With r2SCAN, we obtain for the melilite-type Ca$_{2}$ZnSi$_{2}$O$_{7}$ (1 1 0) surface (top layer Ca, then 2 O, from the bulk band edges) an ionization potential of 6.23 eV. Calculations on the SrLa$_{2}$Ta$_{2}$N$_{6}$ (0 0 1) surface (I4/mmm) (top layer half a plane of Sr, then 2 N, from the bulk band edges) with HSE06 (remark: The ionisation energy lies outside the usual range, so it may be wrong) yield an ionization potential of 1.28 eV.